formula & space group & system & functional & remark & result \\
\hline
CaCuPtO4 & Imma & neutral Pt monovacancy, supercell size: 28 atoms & LDA+U & doubtful: the moment doesn't fit the electron count, so bands are partly filled on this k-mesh & net spin magnetization integrated over the cell 1.461 μB; largest local magnetic moment (spin contribution) 0.320 μB \\
SrV2P4O14 & P-1 & Cl substituting for O (site 5 of 7), 1 in 28 & DFT-r2SCAN & doubtful: two programs disagree under PBEsol & net spin magnetization integrated over the cell 9 μB \\
yttrium iodide (YI3) & - & neutral I monovacancy (2-fold site) in a sheet, supercell size: 32 atoms & DFT (LDA) & - & net spin magnetization integrated over the cell 0.999 μB; largest local magnetic moment (spin contribution) 0.471 μB \\
AgZrPO5 & C2/c & Ge substituting for P, 1 in 4 & DFT-r2SCAN & - & net spin magnetization integrated over the cell 1 μB; largest local magnetic moment (spin contribution) 0.389 μB \\
Rb2OsF2Cl4 & C2/m & neutral native F interstitial, supercell size: 36 atoms & r²SCAN+D3(BJ) & - & net spin magnetization integrated over the cell 9 μB; largest local magnetic moment (spin contribution) 1.264 μB \\
monocalcium aluminate (CaAl2O4) & P21/m & Ga-for-Ca substitution, 1 in every 4 substituted & DFT-PBEsol & - & net spin magnetization integrated over the cell 1 μB \\
KMoPO5Cl & P4/nmm & Se-for-P substitution, 1 in every 4 substituted & DFT-PBEsol & - & net spin magnetization integrated over the cell 3 μB \\
Mg3MnO4 & Pmmm & F-for-O substitution (site 1 of 3), 1 in every 16 substituted & DFT-PBEsol & doubtful & net spin magnetization integrated over the cell 0.002 μB; largest local magnetic moment (spin contribution) 4.241 μB \\
Hf2Co12Si7 & P-6 & neutral Co monovacancy (9-fold site), supercell size: 42 atoms & r²SCAN+rVV10 & doubtful: the moment doesn't fit the electron count, so bands are partly filled on this k-mesh & net spin magnetization integrated over the cell 10.36 μB; largest local magnetic moment (spin contribution) 1.359 μB \\
MoSTe & P-6m2 & Br-for-Te substitution, 1 in every 8 substituted & r²SCAN+D3(BJ) & doubtful: the moment doesn't fit the electron count, so bands are partly filled on this k-mesh & net spin magnetization integrated over the cell 0.501 μB; largest local magnetic moment (spin contribution) 0.097 μB \\
Y7CoI12 & R-3 & neutral Y monovacancy (6-fold site), supercell size: 40 atoms & r²SCAN+rVV10 & - & net spin magnetization integrated over the cell 3 μB; largest local magnetic moment (spin contribution) 0.616 μB \\
Ruddlesden-Popper Ba2SnO4 & I4/mmm & Re substituting for Sn, 1 in 5 & DFT-PBEsol & - & net spin magnetization integrated over the cell 3 μB \\
lutetium orthovanadate (LuVO4) & C2/c & Pt-for-Lu substitution, 1 in every 4 substituted & WC & - & net spin magnetization integrated over the cell 1 μB; largest local magnetic moment (spin contribution) 0.523 μB \\
ilmenite nickel titanate & - & Mg-for-Ti substitution, 1 in every 8 substituted & DFT-r2SCAN & - & net spin magnetization integrated over the cell 14 μB; largest local magnetic moment (spin contribution) 1.632 μB \\
MnBi2Se4 & I41/amd & neutral antisite Se on the Bi sublattice, supercell size: 28 atoms & DFT-r2SCAN & doubtful & net spin magnetization integrated over the cell 0.999 μB \\
WMoSe2Te2 & P3m1 & I-for-Te substitution (site 2 of 4), 1 in every 12 substituted & rev-vdW-DF2 & doubtful & net spin magnetization integrated over the cell 0.223 μB; largest local magnetic moment (spin contribution) 0.047 μB \\